DFT results

Q: What does PBEsol ΔSCF on r²SCAN+rVV10 geometries give for an I atom (bonded to Hf; one of 4 alike) of intact adsorbed HfI4 on amorphous SiO2 with 4.1 Si-CH3 groups/nm² (coverage 0.69 per nm²) (remark: not checked against measurements; one small patch, and a learned potential made the glass; at best metastable, as a reacted form is lower)?
A: The ΔBE(I 3d5/2) vs. I bonded to Hf in HfI4(g) is -2.49 eV.

Q: What does HSE06 ΔSCF on r²SCAN+rVV10 geometries give for an I atom (bonded to Ti; accepting 2 H bonds from O; one of 4 alike) of intact adsorbed TiI4 on (0001)-oriented α-Al2O3 with its surface hydroxylated to 15.3 bridging OH per nm² (coverage 0.73 per nm²) (remark: not checked against measurements)?
A: The core-level I 3d5/2 binding-energy shift (relative to I bonded to Ti in gaseous titanium tetraiodide) is -3.35 eV.

Task: estimate the PBEsol ΔSCF on r²SCAN+rVV10 geometries result for an I atom (bonded to 3 Ir of the surface) of reacted HfI4 (split into HfI3 (on Ir and O) and I (on Ir)) on Ir(111)-(2×2)-O (θ = 1/4, fcc sites) (coverage 0.98 per nm²) (remark: not checked against measurements; other products may be lower).
Answer: I 3d5/2 binding energy plus the adsorbate-free surface's work function minus the 3d5/2 binding energy of I bonded to Hf in gaseous HfI4 -0.76 eV

Task: estimate the PBEsol ΔSCF on r²SCAN+rVV10 geometries result for an I atom (in I3Ti; bonded to Ti, and to 3 Ru of the surface; one of 3 alike) of reacted TiI4 (split into I3Ti (on Ru) and I (on Ru)) on clean (0001) surface of ruthenium (coverage 0.99 per nm²) (remark: not checked against measurements; other products may be lower).
Answer: core-level I 3d5/2 binding-energy shift (relative to I bonded to Ti in gaseous titanium tetraiodide, after adding the adsorbate-free surface's work function) -0.67 eV

Task: estimate the r²SCAN ΔSCF on r²SCAN+rVV10 geometries result for an I atom (bonded to Si, and to 2 Ru and Al of the surface; one of 2 alike) of intact adsorbed SiI4 on bare RuAl(110) (coverage 1.00 per nm²) (remark: not checked against measurements; at best metastable, as a reacted form is lower).
Answer: I 3d5/2 binding energy plus the adsorbate-free surface's work function minus the 3d5/2 binding energy of I bonded to Si in gaseous SiI4 -1.92 eV, ΔBE_initial(I 3d5/2) vs. I bonded to Si in SiI4(g), with Φ of the adsorbate-free surface added 0.79 eV and I 3d5/2 final-state shift (screening part only) vs. Si-bonded I in SiI4(g), after adding the adsorbate-free surface work function -2.71 eV

Q: What does PBEsol ΔSCF on r²SCAN+rVV10 geometries give for an I atom (bonded to Hf) of intact adsorbed HfI4 on half-monolayer (2×1) phase of O in triply coordinated sites on Mo(110) (coverage 0.89 per nm²) (remark: not checked against measurements; a charge-transfer final state, so the main line may lie higher)?
A: The I 3d5/2 binding energy plus the adsorbate-free surface's work function minus the 3d5/2 binding energy of I bonded to Hf in gaseous HfI4 is -1.79 eV.